First-principles data

Task: estimate the r2SCAN result for InP (F-43m) with Al on 3.12% of the In sites (6.1×10²⁰ cm⁻³) (periodic array of neutral dopants, at the undoped r2SCAN+rVV10 lattice, no spin-orbit coupling) (remark: not checked against measurements).
Answer: VBM energy of the doped crystal relative to the pristine VBM, after alignment at the host cores -0.021 eV, unfolded weight at the valence band edge Ev 98 %, Al share of the VB edge 0.3 %, host-core-aligned shift of the conduction band minimum (CBM) with doping 0.010 eV, Bloch character retained by the conduction band edge 100 % and Al share of the CB edge 0.8 %